Simulation summary

[HSE06-D3(BJ)//r2SCAN+rVV10 with a ωB97M-V cluster correction] H-covered Ge(111) with one adatom bound to each topmost Ge, etch step (*Ge)GeHF2 + HF(g) + H2O(g) → *GeH + GeHF3(g) + H2O(g) (HF breaking the last Ge-Ge back bond, with H2O as the proton's relay), simulation cell of 1.25 nm² (remark: r2SCAN+rVV10 missed its lab check on barriers; a lower path may exist): activation barrier relative to the adsorbed reactants = 1.99 eV, TS energy relative to isolated reactants = 1.13 eV, energy barrier for the back reaction from the adsorbed product complex = 1.44 eV
[rev-vdW-DF2//r2SCAN+rVV10] amorphous SiO₂ with an OH coverage of 4.1 nm⁻², etch step (*O)3SiF + HF(g) + HF(g) → (*O)2SiF2 + *OH + HF(g) (HF breaking the Si-O back bond, with a second HF as the proton's relay), site with one Si atom initially bonded to one F (1.59 Å) and three O (1.60, 1.62, 1.63 Å), 1.45 nm² surface cell (remark: r2SCAN+rVV10 missed its lab check on barriers; a higher saddle may lie on the way; one patch of a glass that a learned potential made; one site of one small amorphous model; the reference surface relaxed to a lower form; the surface is metastable, as it has a lower form): activation barrier relative to the adsorbed state = 1.09 eV, transition state energy with respect to the separated reactants = -0.08 eV, energy barrier of the back reaction from the adsorbed products = 1.36 eV
[HSE06-D3(BJ)//r2SCAN+rVV10] bare AlAs (110) surface, reaction Te(C2H5)2(g) → TeC2H5* + C2H5* (dissociative adsorption; TeC2H5 goes to the As atom and C2H5 to the Al atom) at two bonded surface atoms (bare Al and bare As), in-plane supercell area of 1.36 nm² (remark: r2SCAN+rVV10 missed its lab check on barriers): energy barrier relative to the adsorbed reactants = 1.87 eV, TS energy relative to isolated reactants = 0.07 eV, reverse barrier height = 1.98 eV
[HSE06-D3(BJ)//r2SCAN+rVV10] otherwise bare InN(101̄0), reaction OH* + H* → O* + H2(g) (elimination from an adsorbed fragment; the group's H leaves with the other site's H) at two bonded surface atoms (In-OH and N-H), A = 1.61 nm² per surface cell (remark: not checked against measurements; a spin crossing wasn't calculated; the surface rearranged as it relaxed): activation barrier, largest rise from a minimum to a saddle = 5.33 eV